Simulation summary

monoclinic BaPd2BiAs (space group P21/m, #11) was studied in DFT (r2SCAN), where its absolute value of the nuclear quadrupole coupling constant of bismuth equals 252 MHz, its highest Bi NQR frequency equals 41.9 MHz, its EFG tensor eigenvalue V_zz for As equals -13.0 ×10²¹ V/m², its EFG asymmetry parameter η at the As site equals 0.21, its absolute value of the nuclear quadrupole coupling constant of arsenic equals 97.8 MHz and its highest As NQR frequency equals 49.3 MHz.